Calculated properties

InNbO4 in P-1 was studied in HISS, where its calculated band gap E_g equals 4.92 eV. Within HSE06, Ca2Au5Al2 in P4/mmm is found to have a calculated band gap E_g of 0.00 eV. WTiSn2S8 in C2/m was studied in r2SCAN-L, where its calculated band gap E_g equals 0.00 eV. Within HSE06, cesium hydride (CsH) in Pm-3m is found to have a calculated band gap E_g of 3.62 eV. Measurements on CsH (Fm-3m) find a band gap of 4.4 eV (at zero pressure).